DFT results

Crystal, Symmetry, Case, Method, Remark, Result
rhombohedral Pb2ZrTiO6, "R3m, rhombohedral", copper in an interstitial position (Cu(i)), HSE06, a lower state may be missing; this method missed its lab check on levels, "E_ZPL (hole capture, initial charge +1) 1.96 eV; Franck–Condon relaxation energy on hole trapping by the +1 charge state 1.22 eV; mean phonon energy of the q → q + 1 hole-capture transition with q = +1 48 meV; crossing-point barrier for nonradiative multiphonon hole capture by the center in charge state +1 0.11 eV; emission maximum assuming radiative hole capture by a center of charge +1 0.75 eV; photoluminescence linewidth at 300 K for recombination of a valence-band hole with the defect in charge state +1 0.67 eV"
cubic ordered Ga0.875Al0.125As, "F-43m, cubic", "gold at the gallium position (Au(Ga)), an ordered alloy, on the 4a site with 4 As neighbours at a mean 2.46 Å", r²SCAN with HSE06 band edges, -, "E_ZPL (hole capture, initial charge -2) 0.95 eV; Franck–Condon relaxation energy on hole trapping by the -2 charge state 0.10 eV; photoluminescence linewidth at 300 K for recombination of a valence-band hole with the defect in charge state -2 0.17 eV"
tetragonal ordered AlSb0.5As0.5, "P-4m2, tetragonal", "nitrogen in an interstitial position (N(i)), an ordered alloy", r²SCAN+rVV10 with HSE06 band edges, a lower state may be missing, "zero-phonon line for electron capture in charge state +1 0.98 eV; lattice relaxation energy for electron capture by the +1 charge state 0.40 eV; mean phonon energy Eph for capture of an electron by the +1 charge state 25 meV; lower-bound Huang-Rhys factor for capture of an electron by the defect with charge +1 16.0; classical barrier for electron capture by multiphonon emission at a center of charge +1 0.21 eV; PL FWHM (300 K, electron capture, initial charge +1) 0.35 eV"
zinc-blende GaP, -, platinum in an interstitial position (Pt(i)), HSE06, a lower state may be missing; this method missed its lab check on levels, zero-phonon line for electron capture in charge state +1 1.88 eV; lattice relaxation energy for electron capture by the +1 charge state 0.26 eV; mean phonon energy Eph for capture of an electron by the +1 charge state 26 meV; lower-bound Huang-Rhys factor for capture of an electron by the defect with charge +1 9.9; classical barrier for electron capture by multiphonon emission at a center of charge +1 2.57 eV; peak photon energy emitted if electron capture by the +1 charge state is radiative 1.63 eV
ZrSiO4, I41/amd, interstitial Ti, r²SCAN with HSE06 band edges, a lower state may be missing; an unsure finite-size correction, "E_ZPL (hole capture, initial charge +2) 3.27 eV; Franck–Condon relaxation energy on hole trapping by the +2 charge state 0.90 eV; mean phonon energy of the q → q + 1 hole-capture transition with q = +2 80 meV; lower bound on the HR factor for hole capture at charge +2 11.3; crossing-point barrier for nonradiative multiphonon hole capture by the center in charge state +2 1.55 eV; photoluminescence linewidth at 300 K for recombination of a valence-band hole with the defect in charge state +2 0.66 eV"
cubic ordered In0.25Al0.75As, "P-43m, cubic", "cobalt in an interstitial position (Co(i)), an ordered alloy", r²SCAN with HSE06 band edges, a lower state may be missing, "E_ZPL (hole capture, initial charge 0) 1.60 eV; Franck–Condon relaxation energy on hole trapping by the 0 charge state 0.43 eV; photoluminescence linewidth at 300 K for recombination of a valence-band hole with the defect in charge state 0 0.36 eV"
BN, F-43m, "vanadium (V, which isn't a vacancy) on B's site", DD-RSH-CAM, this method missed its lab check on levels, zero-phonon line for electron capture in charge state +1 4.48 eV; lattice relaxation energy for electron capture by the +1 charge state 0.57 eV; mean phonon energy Eph for capture of an electron by the +1 charge state 132 meV; lower-bound Huang-Rhys factor for capture of an electron by the defect with charge +1 4.3; classical barrier for electron capture by multiphonon emission at a center of charge +1 6.66 eV; peak photon energy emitted if electron capture by the +1 charge state is radiative 3.91 eV
rhombohedral LaAlO3, R-3c, As on La's site, HSE06, -, "E_ZPL (hole capture, initial charge -1) 4.07 eV; Franck–Condon relaxation energy on hole trapping by the -1 charge state 1.68 eV; mean phonon energy of the q → q + 1 hole-capture transition with q = -1 46 meV; lower bound on the HR factor for hole capture at charge -1 36.7; crossing-point barrier for nonradiative multiphonon hole capture by the center in charge state -1 0.85 eV; emission maximum assuming radiative hole capture by a center of charge -1 2.39 eV"
Ga3AlP4, P-43m, "Pd on Al's site, an ordered alloy", HSE06, -, zero-phonon line for electron capture in charge state 0 1.43 eV; lattice relaxation energy for electron capture by the 0 charge state 0.21 eV; mean phonon energy Eph for capture of an electron by the 0 charge state 29 meV; lower-bound Huang-Rhys factor for capture of an electron by the defect with charge 0 7.3; classical barrier for electron capture by multiphonon emission at a center of charge 0 1.77 eV; peak photon energy emitted if electron capture by the 0 charge state is radiative 1.22 eV
orthorhombic ordered Mg0.5Zn0.5O, "Pmc2_1, orthorhombic", "cadmium at the magnesium position (Cd(Mg)), an ordered alloy", DD-RSH-CAM, -, zero-phonon line for electron capture in charge state +1 4.50 eV; lattice relaxation energy for electron capture by the +1 charge state 1.26 eV; mean phonon energy Eph for capture of an electron by the +1 charge state 45 meV; lower-bound Huang-Rhys factor for capture of an electron by the defect with charge +1 28.0; classical barrier for electron capture by multiphonon emission at a center of charge +1 2.07 eV; peak photon energy emitted if electron capture by the +1 charge state is radiative 3.23 eV
cubic ordered In0.25Al0.75P, "P-43m, cubic", "carbon at the indium position (C(In)), an ordered alloy", DD-RSH-CAM, a charge may not be stable; this method missed its lab check on levels, "E_ZPL (hole capture, initial charge 0) 1.79 eV; Franck–Condon relaxation energy on hole trapping by the 0 charge state 0.87 eV; mean phonon energy of the q → q + 1 hole-capture transition with q = 0 24 meV; lower bound on the HR factor for hole capture at charge 0 36.8; crossing-point barrier for nonradiative multiphonon hole capture by the center in charge state 0 0.25 eV; emission maximum assuming radiative hole capture by a center of charge 0 0.92 eV"
rhombohedral BaTiO3, -, platinum in an interstitial position (Pt(i)), HSE06, a lower state may be missing; this method missed its lab check on levels, zero-phonon line for electron capture in charge state +3 3.19 eV; lattice relaxation energy for electron capture by the +3 charge state 0.87 eV; mean phonon energy Eph for capture of an electron by the +3 charge state 73 meV; lower-bound Huang-Rhys factor for capture of an electron by the defect with charge +3 11.9; classical barrier for electron capture by multiphonon emission at a center of charge +3 1.55 eV; peak photon energy emitted if electron capture by the +3 charge state is radiative 2.32 eV
corundum-type Ga2O3, -, potassium at the gallium position (K(Ga)), r²SCAN with HSE06 band edges + a polaron self-interaction correction, -, "zero-phonon line for electron capture in charge state -1 2.16 eV; lattice relaxation energy for electron capture by the -1 charge state 1.29 eV; mean phonon energy Eph for capture of an electron by the -1 charge state 68 meV; lower-bound Huang-Rhys factor for capture of an electron by the defect with charge -1 19.1; classical barrier for electron capture by multiphonon emission at a center of charge -1 0.14 eV; PL FWHM (300 K, electron capture, initial charge -1) 0.75 eV"
inverse spinel Zn2SnO4, "P4_122, tetragonal", "beryllium at the zinc position (Be(Zn)), on the 4a site with 6 O neighbours at a mean 2.13 Å", HSE06, a charge may not be stable, zero-phonon line for electron capture in charge state +1 2.87 eV; lattice relaxation energy for electron capture by the +1 charge state 1.21 eV; mean phonon energy Eph for capture of an electron by the +1 charge state 49 meV; lower-bound Huang-Rhys factor for capture of an electron by the defect with charge +1 24.5; classical barrier for electron capture by multiphonon emission at a center of charge +1 0.57 eV; peak photon energy emitted if electron capture by the +1 charge state is radiative 1.66 eV
B20 RuSi, -, argon in an interstitial position (Ar(i)), r²SCAN with HSE06 band edges, an unsure finite-size correction; a lower state may be missing; the carriers may be the host's own; a charge may not be stable; this method missed its lab check on levels, "E_ZPL (hole capture, initial charge +1) 0.42 eV"
cristobalite-like GeSe2, "I-42d, tetragonal", rhenium at the germanium position (Re(Ge)), HSE06, -, zero-phonon line for electron capture in charge state +1 1.59 eV; lattice relaxation energy for electron capture by the +1 charge state 0.24 eV; mean phonon energy Eph for capture of an electron by the +1 charge state 26 meV; lower-bound Huang-Rhys factor for capture of an electron by the defect with charge +1 9.2; classical barrier for electron capture by multiphonon emission at a center of charge +1 1.92 eV; peak photon energy emitted if electron capture by the +1 charge state is radiative 1.35 eV
cubic ordered Mg0.25Zn0.75Se, "P-43m, cubic", "vanadium at the magnesium position, an ordered alloy", DD-RSH-CAM, this method missed its lab check on levels, zero-phonon line for electron capture in charge state +1 1.81 eV; lattice relaxation energy for electron capture by the +1 charge state 0.49 eV; mean phonon energy Eph for capture of an electron by the +1 charge state 25 meV; lower-bound Huang-Rhys factor for capture of an electron by the defect with charge +1 19.8; classical barrier for electron capture by multiphonon emission at a center of charge +1 0.90 eV; peak photon energy emitted if electron capture by the +1 charge state is radiative 1.32 eV
orthorhombic PbZrO3, "Pbam, orthorhombic", copper in an interstitial position (Cu(i)), r²SCAN with HSE06 band edges, a lower state may be missing; the carriers may be the host's own, "zero-phonon line for electron capture in charge state +2 2.46 eV; lattice relaxation energy for electron capture by the +2 charge state 1.42 eV; mean phonon energy Eph for capture of an electron by the +2 charge state 46 meV; lower-bound Huang-Rhys factor for capture of an electron by the defect with charge +2 30.6; classical barrier for electron capture by multiphonon emission at a center of charge +2 0.19 eV; PL FWHM (300 K, electron capture, initial charge +2) 0.71 eV"
tetragonal ordered Mg0.5Zn0.5Se, "P-4m2, tetragonal", "tin at the magnesium position (Sn(Mg)), an ordered alloy", DD-RSH-CAM, -, "E_ZPL (hole capture, initial charge +1) 2.00 eV; Franck–Condon relaxation energy on hole trapping by the +1 charge state 0.65 eV; mean phonon energy of the q → q + 1 hole-capture transition with q = +1 23 meV; lower bound on the HR factor for hole capture at charge +1 28.0; crossing-point barrier for nonradiative multiphonon hole capture by the center in charge state +1 0.70 eV; emission maximum assuming radiative hole capture by a center of charge +1 1.35 eV"
Mg3CdTe4, P-43m, "Ir on Mg's site, an ordered alloy", r²SCAN+rVV10 with HSE06 band edges, -, "zero-phonon line for electron capture in charge state +1 1.88 eV; lattice relaxation energy for electron capture by the +1 charge state 0.30 eV; mean phonon energy Eph for capture of an electron by the +1 charge state 19 meV; lower-bound Huang-Rhys factor for capture of an electron by the defect with charge +1 16.1; classical barrier for electron capture by multiphonon emission at a center of charge +1 2.07 eV; PL FWHM (300 K, electron capture, initial charge +1) 0.30 eV"
tetragonal PbTiO3, -, iridium at the lead position (Ir(Pb)), r²SCAN with HSE06 band edges, -, "zero-phonon line for electron capture in charge state 0 1.77 eV; lattice relaxation energy for electron capture by the 0 charge state 0.80 eV; mean phonon energy Eph for capture of an electron by the 0 charge state 61 meV; lower-bound Huang-Rhys factor for capture of an electron by the defect with charge 0 13.1; classical barrier for electron capture by multiphonon emission at a center of charge 0 0.30 eV; PL FWHM (300 K, electron capture, initial charge 0) 0.57 eV"
cubic ordered ZnSe0.25S0.75, "P-43m, cubic", "tungsten at the zinc position (W(Zn)), an ordered alloy", r²SCAN with HSE06 band edges, -, "E_ZPL (hole capture, initial charge +1) 1.55 eV; Franck–Condon relaxation energy on hole trapping by the +1 charge state 0.54 eV; mean phonon energy of the q → q + 1 hole-capture transition with q = +1 32 meV; lower bound on the HR factor for hole capture at charge +1 16.8; crossing-point barrier for nonradiative multiphonon hole capture by the center in charge state +1 0.47 eV; photoluminescence linewidth at 300 K for recombination of a valence-band hole with the defect in charge state +1 0.42 eV"
orthorhombic Si2CN4, "Aea2, orthorhombic", zinc at the carbon position (Zn(C)), HSE06, -, "E_ZPL (hole capture, initial charge -2) 2.96 eV; Franck–Condon relaxation energy on hole trapping by the -2 charge state 0.87 eV; mean phonon energy of the q → q + 1 hole-capture transition with q = -2 89 meV; lower bound on the HR factor for hole capture at charge -2 9.8; crossing-point barrier for nonradiative multiphonon hole capture by the center in charge state -2 1.25 eV; emission maximum assuming radiative hole capture by a center of charge -2 2.09 eV"
alpha-GeTe, R3m, O on Te's site, r²SCAN+rVV10 with HSE06 band edges, this method missed its lab check on levels, "E_ZPL (hole capture, initial charge -1) 0.43 eV; Franck–Condon relaxation energy on hole trapping by the -1 charge state 0.44 eV"
cuprite (Cu2O), -, vanadium at the copper position, HSE06, this method missed its lab check on levels, "E_ZPL (hole capture, initial charge 0) 1.09 eV; Franck–Condon relaxation energy on hole trapping by the 0 charge state 0.07 eV; emission maximum assuming radiative hole capture by a center of charge 0 1.02 eV; photoluminescence linewidth at 300 K for recombination of a valence-band hole with the defect in charge state 0 0.14 eV"
ordered Ga0.5Al0.5Sb, P-4m2, "Bi-on-Al substitution, ordered phase of the alloy", r²SCAN+rVV10 with HSE06 band edges, -, "E_ZPL (hole capture, initial charge 0) 0.62 eV; Franck–Condon relaxation energy on hole trapping by the 0 charge state 0.07 eV; photoluminescence linewidth at 300 K for recombination of a valence-band hole with the defect in charge state 0 0.14 eV"
cubic CeO2, -, nickel at the cerium position (Ni(Ce)), DD-RSH-CAM, this method missed its lab check on levels, zero-phonon line for electron capture in charge state +1 3.11 eV; lattice relaxation energy for electron capture by the +1 charge state 1.45 eV; mean phonon energy Eph for capture of an electron by the +1 charge state 91 meV; lower-bound Huang-Rhys factor for capture of an electron by the defect with charge +1 16.0; classical barrier for electron capture by multiphonon emission at a center of charge +1 0.47 eV; peak photon energy emitted if electron capture by the +1 charge state is radiative 1.66 eV
cubic Dy2O3, "Ia-3, cubic", chromium in an interstitial position (Cr(i)), r²SCAN with HSE06 band edges, a lower state may be missing; an unsure finite-size correction, "E_ZPL (hole capture, initial charge +2) 3.18 eV; Franck–Condon relaxation energy on hole trapping by the +2 charge state 1.63 eV; mean phonon energy of the q → q + 1 hole-capture transition with q = +2 46 meV; lower bound on the HR factor for hole capture at charge +2 35.3; crossing-point barrier for nonradiative multiphonon hole capture by the center in charge state +2 0.37 eV; photoluminescence linewidth at 300 K for recombination of a valence-band hole with the defect in charge state +2 0.77 eV"
normal spinel MgAl2O4, -, potassium at the magnesium position (K(Mg)), HSE06, not checked against measurements, zero-phonon line for electron capture in charge state 0 5.73 eV; lattice relaxation energy for electron capture by the 0 charge state 1.38 eV; mean phonon energy Eph for capture of an electron by the 0 charge state 80 meV; lower-bound Huang-Rhys factor for capture of an electron by the defect with charge 0 17.2; classical barrier for electron capture by multiphonon emission at a center of charge 0 3.42 eV; peak photon energy emitted if electron capture by the 0 charge state is radiative 4.35 eV
orthorhombic Sb2Se3, "Pnma, orthorhombic", "gold at the antimony position (Au(Sb)), on the 4c site with 6 Se neighbours at a mean 2.95 Å", r²SCAN+rVV10 with HSE06 band edges, a charge may not be stable, "E_ZPL (hole capture, initial charge -2) 0.74 eV; Franck–Condon relaxation energy on hole trapping by the -2 charge state 0.32 eV; crossing-point barrier for nonradiative multiphonon hole capture by the center in charge state -2 0.14 eV"
GaAl3P4, P-43m, "Au on Al's site, an ordered alloy", DD-RSH-CAM, -, zero-phonon line for electron capture in charge state 0 1.43 eV; lattice relaxation energy for electron capture by the 0 charge state 0.18 eV; mean phonon energy Eph for capture of an electron by the 0 charge state 35 meV; lower-bound Huang-Rhys factor for capture of an electron by the defect with charge 0 5.1; classical barrier for electron capture by multiphonon emission at a center of charge 0 2.16 eV; peak photon energy emitted if electron capture by the 0 charge state is radiative 1.25 eV
ferroelectric LiNbO3, -, iridium at the lithium position (Ir(Li)), DD-RSH-CAM, -, zero-phonon line for electron capture in charge state +3 3.35 eV; lattice relaxation energy for electron capture by the +3 charge state 0.98 eV; mean phonon energy Eph for capture of an electron by the +3 charge state 79 meV; lower-bound Huang-Rhys factor for capture of an electron by the defect with charge +3 12.4; classical barrier for electron capture by multiphonon emission at a center of charge +3 1.45 eV; peak photon energy emitted if electron capture by the +3 charge state is radiative 2.38 eV